DFT results

DFT-LDA gives a neutral Mg vacancy (site 1 of 2) in Mg2CdZn3O6 [Pm] (24-atom cell, from the pure elements) (remark: doubtful: it includes the strain energy of another functional's geometry) a defect formation energy of 8.45 eV.